DFT results

Task: estimate the HSE06 result for Sc4CS3 [Cmmm] (remark: doubtful: it includes the strain energy of another functional's geometry).
Answer: formation energy from the elements -1.8 eV/atom

Q: What does r2SCAN give for the (001) surface of ScAu2Si [Cmcm] (10.4 Å film)?
A: The surface energy is 1.5 J/m2.

Task: estimate the HSE06+D3 result for an ultrathin sheet of monoclinic PtS₄Se₂Sn₂ [Cm] (2 monolayers) (remark: doubtful).
Answer: valence band maximum below the vacuum level 6.6 eV

Task: estimate the HSE06 result for orthorhombic Ge₆MoZr₂ (001) [C222] (20.6 Å thick film) (remark: doubtful: it includes the strain energy of another functional's geometry).
Answer: surface energy 1.6 J/m2

Task: estimate the HSE06 result for rhombohedral Au₂Mg₄Ni (101̄0) [R3̄m] (3.9 Å thick film).
Answer: computed energy band gap 0.0 eV

Q: What does r2SCAN give for monoclinic PbS₂Sn (010) [C2/m] (4.1 Å thick film)?
A: The computed energy band gap is 1.8 eV.
Experimentally, bulk PbS2Sn (Pnma) has an optical gap of 1.05 eV.

Q: What does HSE06 give for YAl3N4 [Pm-3m]?
A: The formation energy from the elements is -1.0 eV/atom.

Q: What does LDA give for the (001) surface of GeSi3 [Pmmn] (5.5 Å film, hydrogen-capped)?
A: The CBM depth below vacuum is 3.3 eV.

Q: What does r2SCAN+D3(BJ)-ATM give for a neutral Ti-on-Sc antisite defect (TiSc) (next to 4 Ti and 8 Zr) in tetragonal ordered ScHf₀.₅Zr₂Ti₀.₅ [P4/mmm] (32-site supercell)?
A: The D(E) averaged from about 0.4 eV below to about 0.4 eV above EF is 1.389 states/eV per atom.

Q: What does r2SCAN give for a substitutional Li impurity at the Cu site (LiCu) in hexagonal CuSb₃Zr₅ [P6₃/mcm] (1/4 substitution)?
A: The D(E) averaged from about 0.4 eV below to about 0.4 eV above EF is 0.572 states/eV per atom.

Q: What does HSE06 give for hexagonal Co₃Nb₂Ru (101̄0) [P6₃/mmc] (8.2 Å thick film)?
A: The D(E) averaged from about 0.2 eV below to about 0.2 eV above EF is 0.457 states/eV per atom, the spin polarization P close to the Fermi level is 19.79 % and the maximum spin magnetic moment on a single atom is 2.144 μ_B.

Task: estimate the PET-OMAD-S (machine-learned potential) result for monoclinic Hg₃Pd₄Ta₂ [C2/m].
Answer: formation energy from the elements -0.2 eV/atom